Simulation summary

Task: estimate the r²SCAN+D4 result for triclinic Ge16HF31 [P1, No. 1].
Answer: density 3.90 g/cm3 and energy relative to competing phases 28 meV/atom

Q: What does r²SCAN+U+rVV10 give for V2F9 [Cc] (remark: the magnetic order is undecided)?
A: The largest atomic magnetic moment is 0.44 μB and the spontaneous magnetization is 0.09 T.

Task: estimate the r2SCAN meta-GGA result for trigonal Nb7Tl2C6 [P-3m1, No. 164].
Answer: density 9.26 g/cm3, E_coh 6.83 eV/atom and electronic density of states at the Fermi level N(EF) 0.274 per eV per atom

Task: estimate the r²SCAN+U+rVV10 result for orthorhombic Cu3PdSi4O12 [Pmma, No. 51].
Answer: heat of formation -2.08 eV/atom

Q: What does r2SCAN meta-GGA give for Cs2Ba3Mo3Re2O20 [I-4]?
A: The atomic volume is 18.6 Å³/atom.

Task: estimate the r2SCAN meta-GGA result for monoclinic NaSr5GeSe5 [Pm, No. 6].
Answer: density 4.24 g/cm3, energy relative to competing phases 48 meV/atom and E_coh 4.18 eV/atom

Q: What does r²SCAN+U give for monoclinic Cr2Mo3O12 [C2/c, No. 15]?
A: The atomic volume is 16.7 Å³/atom.

Q: What does r2SCAN meta-GGA give for triclinic Zr6ZnN [P-1, No. 2]?
A: The atomic volume is 19.7 Å³/atom.

Q: What does r²SCAN+rVV10 give for orthorhombic In3PS3 [Pmn2_1, No. 31]?
A: The net magnetization is 0.00 μ_B/atom.

Task: estimate the r2SCAN meta-GGA result for tetragonal Ba4SrGe3(112) surface [I4/mcm, No. 140] (remark: on (112), N next to Ba and Sr, H to Ge and Sr).
Answer: kinetic barrier to dissociation of surface-bound NH3 with the r2SCAN meta-GGA 0.49 eV and r²SCAN transition state energy for dissociative chemisorption of NH3 -0.16 eV

Q: What does r2SCAN meta-GGA give for the (112) surface of Pt3Sb [I4/mmm]?
A: The WF is 4.91 eV.

Q: What does r²SCAN+rVV10 give for LiBiS2 [Cmme]?
A: The density is 5.46 g/cm3, the energy relative to competing phases is -6 meV/atom and the E_coh is 3.43 eV/atom.

Experimentally, CdSe (phase not stated) has an ionisation energy of 6.62 eV (single crystal, (110) face, 1x1 surface).
Task: estimate the r2SCAN meta-GGA result for the (110) surface of zinc-blende CdSe [F-43m].
Answer: VBM depth below vacuum 5.96 eV

Q: What does r2SCAN meta-GGA give for tetragonal W2NiRu(110) surface [P4/mmm, No. 123] (NM calculation)?
A: The surface energy per unit area is 3.33 J/m^2.

Task: estimate the r2SCAN meta-GGA result for tetragonal Al2WO6 [P4_2/mnm, No. 136].
Answer: density 6.40 g/cm3, energy relative to competing phases 13 meV/atom and E_coh 6.43 eV/atom

Task: estimate the r2SCAN meta-GGA result for monoclinic Hf12Ta24CuC30 [C2/m, No. 12] (NM calculation).
Answer: heat of formation -0.82 eV/atom